* NbSi2 (space group P6_222, hexagonal), B_i–V_Nb center, in a hole beside the vacant site: r2SCAN meta-GGA (remark: not checked against measurements) formation energy relative to that of off-center B on Nb's site -1.18 eV, relative formation energy of B (most stable site = 0) under extreme Nb-rich conditions, at which a native defect forms at no energy cost 4.58 eV, relative formation energy of B (most stable site = 0) under extreme Si-rich conditions, at which a native defect forms at no energy cost 0.00 eV, defect formation energy relative to the lowest-energy B site, with chemical potentials halfway between their extremes 1.85 eV